Computed values

| compound | space group | measured | theory | result |
|---|---|---|---|---|
| PdCuO2 | P4_2/mmc | - | r²SCAN+U+rVV10 | theoretical density 7.25 g/cm^3; DOS at EF 0.133 per eV per atom |
| Sn(OH)Br | P21/c | - | r²SCAN+rVV10 | theoretical density 4.10 g/cm^3; energy relative to competing phases 41 meV atom⁻¹; cohesive energy per atom 3.58 eV atom⁻¹ |
| ErNi2ScO5 | P21/c | - | r²SCAN+U | theoretical density 7.09 g/cm^3; energy relative to competing phases 43 meV atom⁻¹ |
| Tc3TiMn4O12 | R3c | - | r²SCAN+U | theoretical density 5.70 g/cm^3; energy relative to competing phases 26 meV atom⁻¹ |
| In2SiSe5 | Pc | - | r²SCAN+rVV10 | theoretical density 4.82 g/cm^3; energy relative to competing phases 9 meV atom⁻¹; cohesive energy per atom 3.55 eV atom⁻¹ |
| WC-type NbN | P-6m2 | NbN (NaCl type, Fm-3m): cohesive energy = 7.49 eV per atom; NbN (cubic, Fm-3m): density = 8.47 g/cm³ (298 K) | r2SCAN meta-GGA | theoretical density 8.17 g/cm^3; energy relative to competing phases 6 meV atom⁻¹; cohesive energy per atom 6.94 eV atom⁻¹; DOS at EF 0.08 per eV per atom |
| CoNaH4 | Imma | - | r2SCAN meta-GGA | theoretical density 3.14 g/cm^3; energy relative to competing phases 136 meV atom⁻¹; cohesive energy per atom 2.56 eV atom⁻¹ |
| GdBaO | I4/mmm | - | r2SCAN meta-GGA | theoretical density 4.80 g/cm^3; cohesive energy per atom 4.97 eV atom⁻¹; DOS at EF 0.47 per eV per atom |
| CsCl-type thorium mononitride | - | ThN (Fm-3m): density = 11.9 g/cm³, cohesive energy = 1426 kJ/mol, or 7.39 eV per atom (heats of formation) | r2SCAN meta-GGA | theoretical density 13.28 g/cm^3; energy relative to competing phases 789 meV atom⁻¹; cohesive energy per atom 6.30 eV atom⁻¹; DOS at EF 0.39 per eV per atom |
| GeV2O7 | Pnma | - | r²SCAN+rVV10 | theoretical density 4.85 g/cm^3; energy relative to competing phases 30 meV atom⁻¹; cohesive energy per atom 5.68 eV atom⁻¹ |
| Sn3GaSb | C2/m | - | r²SCAN+rVV10 | theoretical density 5.63 g/cm^3; energy relative to competing phases 40 meV atom⁻¹; cohesive energy per atom 3.29 eV atom⁻¹; DOS at EF 0.01 per eV per atom |
| Pt4Ni3 | Immm | - | r2SCAN meta-GGA | theoretical density 16.82 g/cm^3; energy relative to competing phases 15 meV atom⁻¹; cohesive energy per atom 5.35 eV atom⁻¹; DOS at EF 0.87 per eV per atom |
| MgSiO3 | P21 | MgSiO3 (enstatite (orthorhombic), Pbca): density = 3.18 g/cm³ (synthetic) | SCAN | theoretical density 2.47 g/cm^3 |
| ZrScYO5 | P4mm | - | r2SCAN meta-GGA | theoretical density 4.14 g/cm^3; energy relative to competing phases 104 meV atom⁻¹; cohesive energy per atom 7.24 eV atom⁻¹ |
| Ni4CoAc | P-6m2 | - | DFT (PBEsol) | theoretical density 10.15 g/cm^3; energy relative to competing phases 54 meV atom⁻¹; DOS at EF 1.07 per eV per atom |
| GaO (gallium monoxide) | Pbca | - | r²SCAN+rVV10 | theoretical density 5.04 g/cm^3; energy relative to competing phases -7 meV atom⁻¹; cohesive energy per atom 4.74 eV atom⁻¹ |